First-principles data

formula	space group	system	method	remark	result
an isolated pair of neutral Fe and Hg atoms	-	lowest electronic state found, spin-unrestricted	scalar-relativistic r2SCAN	-	net number of unpaired electrons at 0.9 Å 0.00; net number of unpaired electrons at 1.1 Å 4; net number of unpaired electrons at 1.2 Å 4; net number of unpaired electrons at 1.3 Å 4; net number of unpaired electrons at 1.4 Å 2; net number of unpaired electrons at 1.6 Å 4
neutral H-loss channel leading to rearranged AlH(AsH3)⁻ in gas-phase DEA to AlH2(AsH3)	-	-	ωB97M-V//ωB97X-D3(BJ)	not checked against measurements	thermochemical threshold Eth(0 K) 0.14 eV
t-phase Hf0.5Zr0.5O2 (P42/nmc) with 18.8% Yb (cation-site basis) and 4.69% compensating O vacancies (O-site basis)	-	0 GPa, Hf13Zr13Yb6O61 quasirandom supercell, single configuration	r2SCAN	not checked against measurements; the tetragonal cell has distorted in this method; nearer to cubic than to tetragonal	shortest lattice parameter of the pseudocubic cell 5.123 Å; intermediate axis length of the pseudocubic unit cell 5.140 Å; length of the longest pseudocubic cell edge 5.140 Å
monoclinic HfO2	P21/c	Cr on Hf's site, in its lowest form at each charge	HSE06	the supercell may bias an open shell's anisotropy; not checked against measurements	algebraically smallest eigenvalue of Pij, the elastic dipole tensor, in the 0 charge state (positive if the crystal expands) -14.1 eV; P2 (q = 0), elastic dipole tensor eigenvalue with P1 ≤ P2 ≤ P3 (positive for expansion) -6.4 eV; highest principal component of the elastic dipole tensor, P_max (charge state 0, positive for expansion of the host) 0.1 eV
CaIn2	P63/mmc, #194	structure optimized with r2SCAN	PBEsol	-	⟨vF⟩ 6.19 ×10⁵ m/s
clean ruthenium (0001) surface	-	HfCl4 adsorbed on a full inhibitor layer of pyridine (bound by pyridine → pyridine*; 2.5 per nm²), less one molecule per cell,, at a gas pressure of 10 Pa, in a 1.57 nm² simulation cell	transition-state theory on rev-vdW-DF2//r2SCAN+rVV10	not checked against measurements; with estimated vibrations	log10(equilibrium coverage) of the molecularly adsorbed species at 250 °C, as a fraction of sites and with reactions neglected 0.0
slab model of the orthorhombic Pca21 Hf0.5Zr0.5O2 (101) surface (free-standing, 8 cation layers)	-	polar axis c, Hf and Zr in alternate planes, at +3% biaxial strain, with 1 × (OH⁻ added on the positive face and H⁺ added on the negative face) per 39 Å² cell	r2SCAN+rVV10	not checked against measurements	energy of the equally strained parent crystal relative to the unstrained bulk monoclinic (P21/c) phase 102.6 meV per cation
polar o-phase (Pca21) ZrO2 containing uncompensated O vacancies at a site concentration of 6.25%	-	zero stress, Zr32O60 supercell, single domain, axis 1 ∥ long axis, axis 3 ∥ P (fluorite reference)	HSE06	not checked against measurements	elastic stiffness constant C11 348 GPa; elastic stiffness constant C22 371 GPa; elastic stiffness constant C33 327 GPa; elastic stiffness constant C23 116 GPa; elastic stiffness constant C13 100 GPa; elastic stiffness constant C12 140 GPa
Sc3MgRu2	P4/mmm, #123	structure optimized with r2SCAN	r2SCAN + Boltzmann transport with a constant mean free path	this method missed its lab check	single-band carrier concentration at 295 K from the absolute value of the mean RH 2.13 ×10²² cm⁻³; μH(295 K) per nm of mean free path 2.39 cm2/V·s
bare TiN(100) surface	-	reaction [C4H9S]* + WCl5 → Cl* + [C4H9S]WCl4 at a full inhibitor layer of butanethiol (bound by BuSH → C4H9S* + ½ H2; 5.6 per nm²), less one molecule per cell,, A = 1.78 nm² per cell	r2SCAN+rVV10	not checked against measurements; in the adsorbed product the ligand only bridges to the surface; other bonds change too; the reference layer relaxed to a lower form	adsorbed-product state energy with respect to the isolated reactants -1.20 eV
He–Be pair (neutral atoms, isolated)	-	lowest-energy state found, ratio of the interatomic potential to the unscreened nuclear repulsion	scalar-relativistic r2SCAN	not checked against measurements	screening function φ(2 Å) 0.00973; screening function φ(2.2 Å) 0.00692; screening function φ(2.4 Å) 0.00478; screening function φ(2.6 Å) 0.00324; screening function φ(2.8 Å) 0.00217; screening function φ(3 Å) 0.00145
the gas-phase dissociative ionization e⁻ + Nb(NtBu)(NEt2) → Nb(NtBu)⁺ + NEt2 + 2 e⁻	-	-	r2SCAN-D4//ωB97X-D3(BJ)	not checked against measurements; a ground state's spin is unsure	thermochemical threshold Eth(0 K) 9.63 eV
surface dissociation step CHNH2* + * → CNH2* + H* on Si/Ti-terminated Ti5Si3(0001)	-	-	rev-vdW-DF2	not checked against measurements; the program warned about an electronic state	ΔE_rxn (species adsorbed separately) -0.91 eV
hexagonal CdSe	-	interstitial oxygen	r2SCAN+rVV10 with HSE06 band edges	a lower state may be missing	max. stable charge state q 1 e; lowest stable charge state 0.00 e
clean tungsten (110) surface	-	reaction Hf(OiPr)4 → C12H27HfO4* + H* (by C-H scission; Hf(OiPr)4 = tetraisopropoxohafnium) at a full inhibitor layer of acetic acid (bound by AcOH → C2H3O2* + ½ H2; 7.4 per nm²), less one molecule per cell,, A = 1.48 nm² per cell	r2SCAN+rVV10	-	reacting C-H distance at the transition state 1.72 Å; reacting H-W distance at the transition state 1.81 Å; reacting C-W distance at the transition state 2.42 Å
anatase cell of 8 TiO2 units with 4 of its titanium atoms replaced by silicon	-	one SQS supercell relaxed to zero stress, P2221 symmetry, parent anatase axes, a ≤ b	LDA	the same calculation in PBEsol on the r2SCAN+rVV10 structure missed its lab check	ε∞ along a 5.00; ε∞ along b 5.00; clamped-ion dielectric constant in the c direction 4.92
gas-phase dissociative electron attachment e⁻ + SiH2(NsBu2) → SiH2 + NsBu2⁻	-	-	r2SCAN-D4//ωB97X-D3(BJ)	not checked against measurements	thermochemical threshold Eth(0 K) 2.23 eV
ZnSe	F-43m, #216	inclusion of four hexagonally stacked layers on (111), for the two interfaces together	LDA on r2SCAN geometries	not checked against measurements	fault energy per unit area 46.7 mJ/m²
amorphous In-Ga-Zn oxide (In:Ga:Zn = 1:1:2)	-	O atom (bonded to 1 In, 1 Ga and 2 Zn; 3.10 Å from the defect) at an O vacancy holding one H (charge -1; as H on metal; the missing O was bonded to 3 In and 1 Zn; nearest metals Zn at 1.9 Å, In at 2.2 Å, In at 2.6 Å, In at 3.1 Å and Zn at 3.7 Å)	HSE06 on r2SCAN geometries	such values missed their lab check; a learned potential made the glass; metals trap two of the electrons, and in HSE06 such forms are almost never as stable as charge +1; includes a lasting rearrangement of the glass	¹⁷O quadrupolar coupling constant C_Q 3.07 MHz
Sc replacing a host Li atom at the 180° domain wall lying in the (11-20) plane of ferroelectric LiNbO3 (R3c)	-	Y wall, q = +2, defect at rhombohedral fractional coordinates (0.25, 0.25, 0.25) of the non-polar parent, wall area per defect 82 Å²	PBEsol on r2SCAN+rVV10 geometries	not checked against measurements	domain-wall propagation barrier in the absence of the defect, at equal wall area 0.172 eV
GaSb	F-43m, #216	twin lamella three spacings thick on (111), for the two interfaces together	LDA on r2SCAN geometries	not checked against measurements	fault energy per unit area 43.5 mJ/m²
SiH3I adsorbed on the Si-terminated TiSi(210) surface (b < c < a)	-	-	optB88-vdW//rev-vdW-DF2	the same calculation in rev-vdW-DF2 missed its lab check on binding energies	ΔG_ads (harmonic approximation, 200 °C, 10 Pa) -0.42 eV; ΔG_ads (harmonic approximation, 300 °C, 10 Pa) -0.16 eV; ΔG_ads (harmonic approximation, 400 °C, 10 Pa) 0.10 eV
single P-for-Si substitution in the terminating Ni/Si plane of NiSi(111)	-	b < a < c setting	rev-vdW-DF2	-	P z-coordinate relative to the top atoms of the clean slab (positive towards vacuum) 0.09 Å; shift of P from its lattice site 0.09 Å; distance from the phosphorus atom to its nearest nickel neighbor 2.25 Å; distance from the phosphorus atom to its nearest silicon neighbor 2.51 Å; QTAIM charge of P -0.26 e; max. host atom displacement 0.07 Å
amorphous In-Ga-Zn oxide (In:Ga:Zn = 1:1:4)	-	Zn atom (bonded to 4 O at 1.94 to 2.07 Å), defect-free, quenched sample 3	HSE06 on r2SCAN geometries	such values missed their lab check; a learned potential made the glass	C_Q(⁶⁷Zn) -19.4 MHz